Simulation summary

Compound, Symmetry, System, Functional, ¹¹B isotropic HFCC [MHz], Dipolar hyperfine coupling T of ¹¹B (A∥ = a_iso + 2T) [MHz], ¹¹B nuclear quadrupole coupling eQV_zz/h [MHz], Spin-up minus spin-down electron count in the atom's Voronoi cell [electrons]
h-BN, P63/mmc, "Be on B's site next to Be on B's site, at the measured lattice, charge -1, spin 1/2, about C2 symmetry, nucleus: B with 3 N at 1.41 to 1.47 Å, 2.86 Å from the atom with the most spin, mean of 2 alike", PBEsol on HSE06 geometries, -3.61, 0.43, 3.48, 0.005